Calculated properties

[WC] CsCl-type LiHg, (110)-oriented surface, thickness t = 6.9 Å (remark: doubtful): workfunction = 3.80 eV
[r²SCAN] epsilon-FeSi-type nickel monosilicide, (001)-oriented surface, thickness t = 8.9 Å: workfunction = 4.80 eV; vs observed: NiSi (Pnma): work function = 4.84 eV (approximate value)
[PBE] tantalum(III) nitride (TaN), thin film exposing the (112̄0) face, ca. 10 Å thick, outermost tantalum exchanged for vanadium: workfunction = 4.05 eV
[rev-vdW-DF2] WCrSi4 in C2/m, (100) surface, 11.5 Å film (remark: doubtful): workfunction = 4.54 eV
[PBE] CuAl2-type Ta2Ni in I4/mcm, (101) surface, 7.7 Å film: workfunction = 4.29 eV
[PBEsol] manganese bismuthide (MnBi) in P6₃/mmc, No. 194, (101̄0)-oriented surface, thickness t = 7.3 Å: workfunction = 4.43 eV
[SCAN] dhcp aluminium, (0001)-oriented surface, thickness t = 4.7 Å: workfunction = 4.20 eV; vs observed: Al (phase not stated): work function = 4.25 eV (vacuum work function)
[LDA] marcasite-type iron diselenide, (100)-oriented surface, thickness t = 11.8 Å (remark: doubtful): workfunction = 4.94 eV
[PBEsol] Ta₃CN₂ in Ama2, No. 40, (010)-oriented surface, thickness t = 4.5 Å: workfunction = 4.66 eV
[PBEsol] cubic zirconium(III) nitride, (001)-oriented surface, thickness t = 6.8 Å: workfunction = 2.24 eV; vs observed: ZrN (Fm-3m): work function = 3.9 eV
[vdW-DF-C09] CoSi2, (110) film, about 9 Å thick, with Mo for the outermost Si: workfunction = 4.78 eV
[r²SCAN] TaWMo, thin film exposing the (100) face, ~8 Å thick, indexed on the ordered crystal's axes: workfunction = 4.05 eV
[r²SCAN] Mn₂CoPd in P4/mmm, No. 123, (110)-oriented surface, thickness t = 4.1 Å: workfunction = 4.39 eV
[r²SCAN] ZrTi4N5 in Immm, (001) surface, 22.8 Å film: workfunction = 2.85 eV
[PBE] Fe₃Ge in Pm3̄m, No. 221, (111)-oriented surface, thickness t = 8.3 Å: workfunction = 4.65 eV
[PBE] Ru₂HgSi in P4/mmm, No. 123, (110)-oriented surface, thickness t = 8.3 Å: workfunction = 4.70 eV
[LDA] ordered PtGe₀.₅Si₀.₅ in P2₁/c, No. 14, (001)-oriented surface, thickness t = 11.0 Å: workfunction = 5.14 eV
[r²SCAN] YCI, neutral Y vacancy (V_Y) in a sheet, periodic cell with 24 atoms (remark: doubtful): workfunction = 5.23 eV
[PBEsol] CoNiCuAl₃ in Amm2, No. 38, (010)-oriented surface, thickness t = 6.1 Å: workfunction = 4.74 eV
[PBE] PtPdSi₂ in P2₁/m, No. 11, (010)-oriented surface, thickness t = 5.4 Å: workfunction = 4.66 eV
[PBE+D3(BJ)] HfPtSe₂Te₂ in Pm, No. 6, ultrathin sheet, layer count 2 (remark: doubtful): workfunction = 4.31 eV
[PBEsol] Na₆ZnSn₂ in C2/m, No. 12, (010)-oriented surface, thickness t = 10.9 Å: workfunction = 3.23 eV
[r2SCAN+D3(BJ)-ATM] WVS₄ in C2/m, No. 12, ultrathin sheet, layer number N = 1: workfunction = 5.98 eV
[PBEsol] ordered Ta₀.₅Nb₀.₅N in Imm2, No. 44, (100)-oriented surface, thickness t = 7.3 Å: workfunction = 4.29 eV